When a neutral S-site vacancy (site 1 of 3) in trigonal Pt4S3Te5 (space group No. 156) (36-atom cell) is calculated with optB88-vdW, the density of states within about 0.4 eV of the Fermi level is 0.388 states/eV per atom.
When Ga substituting for In (6-fold site) in LaPdIn4 (space group P21/m) (1 in 16) is calculated with HSE12s, the density of states within about 0.4 eV of the Fermi level is 0.307 states/eV per atom.
When 1T-PtSe2 is calculated with OFR2, the density of states within about 0.4 eV of the Fermi level is 0.246 states/eV per atom.
When cubic Co8Al7W (space group No. 227) (far pair) is calculated with LDA, the density of states within about 0.4 eV of the Fermi level is 0.674 states/eV per atom, the spin polarisation near the Fermi level is 11.90 %, the net spin moment of the cell is 4.429 μB and the largest spin moment on one atom is 0.337 μB.
When monoclinic Mg15AgSi8 (space group No. 8) is calculated with OFR2, the density of states within about 0.4 eV of the Fermi level is 0.242 states/eV per atom.
We ran r2SCAN on Ni-site Ag (site 2 of 6) in trigonal Fe3Co2PtNi6 (space group No. 156) (16.7% Ag) and found that its density of states within about 0.4 eV of the Fermi level is 0.994 states/eV per atom, its spin polarisation near the Fermi level is -71.55 %, its net spin moment of the cell is 16.37 μB and its largest spin moment on one atom is 3.054 μB.
When tetragonal CaAg4Al8Si (space group No. 99) is calculated with SG4, the density of states within about 0.4 eV of the Fermi level is 0.285 states/eV per atom.
We ran r2SCAN on Bi substituting for Nb (7-fold site) in Nb5Se4 (space group I4/m) (1 in 15) and found that its density of states within about 0.4 eV of the Fermi level is 0.520 states/eV per atom.
We ran LDA on Co-site Cu in hexagonal CsCoCl3 (space group No. 194) (25% Cu) and found that its density of states within about 0.4 eV of the Fermi level is 0.696 states/eV per atom, its spin polarisation near the Fermi level is -64.89 %, its net spin moment of the cell is 9.966 μB and its largest spin moment on one atom is 2.428 μB.
When a neutral Sc interstitial in Sc5Ni2Bi (space group I4/mcm) (32-atom cell) is calculated with MS0, the density of states within about 0.4 eV of the Fermi level is 0.952 states/eV per atom.
We ran HSE06 on Pt-site Zn in orthorhombic ScPtGe (space group No. 62) (1 in 8) and found that its density of states within about 0.4 eV of the Fermi level is 0.282 states/eV per atom.
We ran r2SCAN+SOC on Co substituting for Ni in V6PtNi (space group Pm-3) (1 in 4) and found that its density of states within about 0.4 eV of the Fermi level is 1.160 states/eV per atom.
When Sr substituting for La (next to 8 Ge and 4 Pt) in La2PtGe3 (space group Pmm2) (1 in 8) is calculated with HSE06, the density of states within about 0.4 eV of the Fermi level is 0.311 states/eV per atom.
When a neutral Cu-site vacancy in trigonal CaScCu2Ga2 (space group No. 164) (36-atom cell) is calculated with r2SCAN, the density of states within about 0.4 eV of the Fermi level is 0.489 states/eV per atom.
When a neutral V-on-Sc antisite in ScVF6 (space group Fm-3m) (32-atom cell) is calculated with LDA+U, the density of states within about 0.4 eV of the Fermi level is 0.388 states/eV per atom, the spin polarisation near the Fermi level is 100 %, the net spin moment of the cell is 10 μB and the largest spin moment on one atom is 2.151 μB.
When monoclinic BaMgAg2In2 (space group No. 12) is calculated with r2SCAN-L, the density of states within about 0.4 eV of the Fermi level is 0.507 states/eV per atom.